1. bare RuAl(110), surface Ru atom (bonded to H, 6 Al and 4 Ru; 0.1 Å above the adsorbate-free surface's top heavy atom) beside intact adsorbed SiH3(NEt2), coverage 1.00 per nm²: r²SCAN on r²SCAN+rVV10 geometries (remark: at best metastable, as a reacted form is lower) Bader charge of Ru (ground state) -1.73 e, Bader charge of Ru (with the core hole, counting its charge) -1.56 e
2. bare Ru(0001), surface Ru atom (bonded to 9 Ru, and to S of the adsorbate; 0.1 Å above the adsorbate-free surface's top heavy atom; one of 2 alike) beside intact adsorbed EtSH, coverage 0.99 per nm²: r²SCAN on r²SCAN+rVV10 geometries (remark: at best metastable, as a reacted form is lower) Bader charge of Ru (ground state) 0.01 e, Bader charge of Ru (with the core hole, counting its charge) -0.27 e